First-principles data

We ran r2SCAN on Al3NiSc4 [P4/mmm, No. 123] and found that its energy of formation is -0.47 eV/atom.
When C8H7O2RbTe [P2_1/c, No. 14] is calculated with r²SCAN+rVV10, the elastic constant (C11) is 17.8 GPa, the elastic constant (C12) is 10.5 GPa, the elastic constant (C13) is 10.9 GPa, the elastic constant (C22) is 24.8 GPa, the elastic constant (C23) is 7.5 GPa and the elastic constant (C33) is 21.0 GPa.
When FeY [R-3m, No. 166] is calculated with r²SCAN+rVV10, the states at the Fermi level is 0.86 per eV per atom.
We ran r2SCAN on VPtAl2 [P4/mmm] and found that its elastic constant (C11) is 266 GPa, its elastic constant (C12) is 97.1 GPa, its elastic constant (C13) is 137 GPa, its elastic constant (C33) is 178 GPa, its elastic constant (C44) is 124 GPa and its elastic constant (C66) is 101 GPa.
When ZnRhCoNb [F-43m, No. 216] is calculated with r2SCAN, the electrons per atom (filled shells, Zn 3d) is 9.9 and the band centre from the Fermi level (filled shells, Zn 3d) is -7.25 eV.
When Ag5Zn4Sn [P4/mmm] is calculated with r2SCAN, the electrons per atom (filled shells, Sn 5p) is 2.8 and the band centre from the Fermi level (filled shells, Sn 5p) is -3.58 eV.
We ran r²SCAN + spin-orbit coupling on RhCoZrHf [F-43m, No. 216] and found that its spin magnetisation is 0.28 T.
When PaMg3Li2Se6 [C2/m, No. 12] is calculated with r²SCAN shifted to the HSE06 gap, the calculated onset above band gap is 0.49 eV, the onset of direct absorption at 10 per μm is 4.51 eV, the direct absorption at 589 nm is 0.00 per μm and the efficiency of an ideal solar cell 0.5 μm thick by direct absorption is 2.8 %.
When NiYSrTe3 [C2/m, No. 12] is calculated with r²SCAN+rVV10, the mean Bader charge (Sr) is 1.48 e, the mean Bader charge (Y) is 1.82 e, the mean Bader charge (Ni) is 0.11 e and the mean Bader charge (Te) is -1.14 e.
When UBi2Ag2S6 [C2/m, No. 12] is calculated with r²SCAN+rVV10 shifted to the HSE06 gap, the calculated onset above band gap is 0.11 eV, the onset of direct absorption at 10 per μm is 2.56 eV, the direct absorption at 589 nm is 0.13 per μm and the efficiency of an ideal solar cell 0.5 μm thick by direct absorption is 19.7 %.
We ran r²SCAN+rVV10 on Co2TeSeBr2 [Pmm2] and found that its field gradient Vzz (Te) is -16.6 ×10²¹ V/m², its field gradient's asymmetry (Te) is 0.83, its field gradient Vzz (Se) is -12.7 ×10²¹ V/m² and its field gradient's asymmetry (Se) is 0.83.
We ran r2SCAN on MgAg6In [Amm2] and found that its plasma frequency is 7.28 eV, its rms Fermi velocity is 11.2 ×10⁵ m/s, its resistivity times mean free path is 11.2 ×10⁻¹⁶ Ω m², its lowest plasma frequency is 6.58 eV, its highest plasma frequency is 8.11 eV and its resistivity times mean free path along best axis is 9.25 ×10⁻¹⁶ Ω m².
When NbIr2Si [Cmcm, No. 63] is calculated with r2SCAN, the permittivity at 633 nm (ε1) is 8.3 and the permittivity at 633 nm (ε2) is 32.
We ran r2SCAN on V2Cu2CaO8 [P2_1/c, No. 14] and found that its energy of formation is -2.18 eV/atom.
When Na8BaSr3 [P3m1] is calculated with r2SCAN, the states at the Fermi level per eV per atom of its element (Ba 5d) is 1.50 and the states at the Fermi level per eV per atom of its element (Sr 4d) is 0.94.
We ran r²SCAN+rVV10 shifted to the HSE06 gap on NdRb5O4 [Pmmn, No. 59] and found that its refractive index at long wavelengths is 1.72, its electronic permittivity is 2.94, its refractive index at 589 nm is 1.76, its birefringence at long wavelengths is 0.025, its birefringence at 589 nm is 0.029 and its Abbe number is 24.